Calculated properties

| formula | space group | case | theory | remark | result |
|---|---|---|---|---|---|
| the reaction AlH2(N(CH3)2)* → AlH(N(CH3)2)* + H* on Al-terminated Ni2Al3(10-11) | - | - | optB88-vdW//rev-vdW-DF2 | the same calculation in rev-vdW-DF2 missed its lab check | activation barrier from the adsorbed reactant 0.55 eV; energy of the transition state relative to the gas-phase reactant -2.15 eV |
| cyclo-C(CHCO)CHCHCHCH adsorbed on Rh(100) | - | - | r²SCAN+rVV10//rev-vdW-DF2 | the same calculation in rev-vdW-DF2 missed its lab check | formation energy (against H2O(g), CH4(g) and H2(g)) 6.37 eV |
| AlH<sub>2</sub>(CH<sub>3</sub>)* → AlH(CH<sub>3</sub>)* + H* step on a θ-CuAl<sub>2</sub>(101) slab with mixed Al/Cu termination | - | - | RPBE//rev-vdW-DF2 | - | activation barrier from the adsorbed reactant 0.21 eV; energy of the transition state relative to the gas-phase reactant -0.93 eV |
| amorphous In-Ga-Zn-O (In:Ga:Zn = 1:4:1) | - | O atom (bonded to 4 Ga at 1.85 to 2.26 Å), quenched sample no. 4, free of defects | r²SCAN with semicore states | such values missed their lab check; a learned potential made the glass | quadrupole coupling C_Q of ¹⁷O 2.98 MHz |
| monoclinic zirconium dioxide | P2<sub>1</sub>/c | C<sub>i</sub>, M<sub>tot</sub> = 0 μ_B at q = 0, M<sub>tot</sub> = 1 μ_B at q = -1, metastable state at q = 0 | DD-r²SCAN | one charge is never the lowest (negative U); a lower electronic state was found; the host also self-traps holes; from an extrapolated curve; such barriers missed their lab check, and real ones can be far lower | classical capture barrier from the configuration-coordinate curves (hole capture at charge -1) 1.49 eV |
| a-InZnO (In:Zn = 1:3) | - | O atom (bonded to 1 In and 3 Zn; to 1 In and 4 Zn without the defect; 3.40 Å from the defect) at an O vacancy with one H 3.7 Å away (charge -1; as H on metal; the missing O was bonded to 4 Zn; the metals nearest to the vacant site are Zn at 1.3 Å, Zn at 1.7 Å, Zn at 1.7 Å, Zn at 2.8 Å and In at 3.3 Å) | LAK on r²SCAN geometries | such values missed their lab check; a learned potential made the glass; it may ionize in a larger cell; metals trap two of the electrons, and in HSE06 such forms are almost never as stable as charge +1; includes a lasting rearrangement of the glass | quadrupole coupling C_Q of ¹⁷O 4.95 MHz |
| FeAl (iron monoaluminide) | Pm-3m | shear plane (110), shear direction [001], remaining stresses zero | r2SCAN | a lower, probably false magnetic state was set aside; run without spin, though a magnetic state lies lower at the highest stress | strain normal to the plane (at 1.4% shear strain) 0.0 %; strain normal to the plane (at 3.5% shear strain) 0.2 %; strain normal to the plane (at 7% shear strain) 0.7 %; strain normal to the plane (at 10.5% shear strain) 1.6 %; strain normal to the plane (at 14% shear strain) 2.7 % |
| Si<sub>4</sub>O<sub>5</sub>N<sub>2</sub> layer on the (001) surface of silicon | - | Si atom (bonded to 2 O at 1.63 Å and 2 N at 1.71 to 1.78 Å; bonded to the added O; 4.1 Å into the amorphous Si4O5N2 from the interface) at a Si dangling bond (backed by two N and one O) with added OH (charge 0; 4.2 Å into the amorphous Si4O5N2 from the interface) in a stack | HSE06 ΔSCF | atoms' shifts narrowly missed their lab check; one small model of the interface; the frozen core made Si's shifts 12% too large in test molecules; includes this model's interface dipole | core-level Si 2p binding-energy shift (relative to the mean line inside the Si without the defect) 3.47 eV |
| zinc blende BeO with Mg on 25% of the cation sites | - | stress-free, one quasi-random Be36Mg12O48 cell | HSE06 on r²SCAN+rVV10 geometries | not checked against measurements | highest filled level relative to the wurtzite phase's (aligned at the anions) -0.10 eV; lowest empty level relative to the wurtzite phase's (aligned at the anions) -0.22 eV |
| WC (tungsten carbide) | P-6m2 | suspended (0001)-oriented film, 1.28 nm in thickness,, 9 atomic layers thick, W-terminated top and bottom, top side covered with 6.8 ordered O adatoms per nm², current in the [1-100] direction at 300 K | PBEsol + non-self-consistent spin-orbit coupling on rescaled r²SCAN geometries | not checked against measurements | ballistic conductance per width (Fermi level shifted by -0.2 eV) 6.18 G₀/nm; ballistic conductance per width (Fermi level shifted by -0.1 eV) 6.01 G₀/nm; ballistic conductance per width (Fermi level shifted by +0.1 eV) 5.81 G₀/nm; ballistic conductance per width (Fermi level shifted by +0.2 eV) 6.16 G₀/nm |
| Si(100)-(2×1) with the dangling bond of every dimer atom saturated by one F | - | surface F atom (bonded to Si of the adsorbate; level with the adsorbate-free surface's top heavy atom) beside reacted SiH2I2 (split into FH2ISi (with F from the slab, with no bond to the surface) and I (on Si)), adsorption density 0.85 nm⁻² | r²SCAN+rVV10 | other products may be lower | bond length F-Si (to the adsorbate) 1.61 Å |
| Ru(0001), with a full layer of H in fcc hollows | - | C atom (bonded to F, and to 3 Ru of the surface) of intact adsorbed CF, coverage 0.99 per nm² | r²SCAN+rVV10 | at best metastable, as a reacted form is lower; a bond of the surface opens | bond length C-F 1.32 Å; shortest bond length C-Ru (to the surface) 2.00 Å; longest bond length C-Ru (to the surface) 2.01 Å; height above the adsorbate-free surface's top heavy atom 1.4 Å |
| rutile tin dioxide | - | Cu<sub>Sn</sub>, q = -1, S = 2/2, n<sub>def</sub> = 1×10²⁰ cm⁻³, without phonon–carrier scattering, orientational average | HSE06 (partly with r²SCAN force constants) + T-matrix and Boltzmann transport | the same calculation in r2SCAN missed its lab check on dopants that give free carriers; the defect's scattering is probably a little low; leaves out scattering by the defect's spin or reorientation | lattice thermal conductivity at 200 K 65.5 W/(m K); lattice thermal conductivity at 400 K 30.3 W/(m K); lattice thermal conductivity at 600 K 19.7 W/(m K) |
| HfO<sub>2</sub>(-111) (monoclinic, fluorinated surface, 18.3 F/nm²) | - | reaction Hf(OH)2* + 2 F* → Hf vacancy + HfF2(OH)2(g) at a top Hf atom (originally bonded to 6 F; already out on the surface, 6.3 Å from its lattice site), restructured surface, 1.31 nm² supercell | ωB97M-V//r²SCAN+rVV10 | not checked against measurements; the surface has many rebuilt forms, and lower ones may exist; the surface is metastable, as it has a lower form | desorption energy of the etch product 3.07 eV |
| amorphous In-Ga-Zn-O (In:Ga:Zn = 1:3:6) | - | O atom (bonded to 2 In and 1 Zn; to 2 In and 2 Zn without the defect; 3.93 Å from the defect) at an O vacancy holding one H (charge -1; as H on metal; the missing O was bonded to 1 In, 1 Ga and 2 Zn; nearest metals Zn at 1.6 Å, Zn at 1.8 Å, Ga at 2.2 Å, In at 2.3 Å and Zn at 2.6 Å) | LAK on r²SCAN geometries | such values missed their lab check; a learned potential made the glass; it may ionize in a larger cell; metals trap two of the electrons, and in HSE06 such forms are almost never as stable as charge +1 | quadrupole coupling C_Q of ¹⁷O 4.08 MHz |
| wurtzite AlN co-doped with Ca (16.7% of cation sites) and Hf (16.7% of cation sites) | - | Al<sub>32</sub>Ca<sub>8</sub>Hf<sub>8</sub>N<sub>48</sub> SQS (one configuration), (0001) film strained biaxially by -2%, homogeneous +P to -P or reverse switching through the layered hexagonal structure | r²SCAN+rVV10 | not checked against measurements | switching barrier 447.6 meV per formula unit; energy of the reversed state relative to the start, with the dopants left in place -15.5 meV per formula unit; spontaneous polarization (half the charge switched along c) 123.7 μC/cm² |